## HfOS (P213, #198)
r²SCAN results
bulk over shear modulus: 2.33
longitudinal sound speed: 5.38 km/s
transverse sound speed: 2.81 km/s
mean sound speed: 3.14 km/s
Debye temperature: 377 K
minimum lattice thermal conductivity: 0.99 W/(m K)

## Rh2FeIn (P4/mmm)
r²SCAN results
states at the Fermi level: 0.35 per eV per atom